DFT results

Compound, Symmetry, Case, Method, Work function [eV]
SrIrBN(100), "P4/nmm, no. 129", 5.6 Å film, PBEsol, 3.68
Sr-Pd-In compound SrPdIn, "Pnma, no. 62", "(001) slab, 4.2 Å film", vdW-DF3-opt2, 2.80
RuGaO4, -, "(001) film, about 8 Å thick ({101} on the underlying tetragonal axes)", v2-sregTM, 6.05
tantalum niobium silicide TaNb2Si2, "P4/mbm, no. 127", "(100) slab, 13.4 Å film", HSE06, 4.29
Co-Ni compound Co3Ni2, "R-3m, no. 166", "(10-11) slab, 8.5 Å film", N12, 4.29
LaAgGa2Al, I-4m2, "(100) surface, 8.5 Å film", PBEsol, 3.79
Sr2Rh3Sb4, Fmmm, "(001) surface, 13.3 Å film", HSEsol, 3.66
Ca-Ag-Ga compound CaAg2Ga, "R-3m, no. 166", "(11-20) slab, 11.3 Å film", r²SCAN, 3.84
Sr2InSn, P21/m, "(100) surface, 12.5 Å film", PBEsol, 3.12
tantalum diarsenide(001), "I4/mmm, no. 139", 8.5 Å film, optB88-vdW, 4.98
Ag2Cu, P4/nmm, "(001) surface, 11.1 Å film", LDA, 4.75
Ru-Cu-Al compound Ru4CuAl5, -, "(110) film, about 9 Å thick ({310} on the underlying cubic axes), with Pt for the outermost Ru", HSE12s, 4.38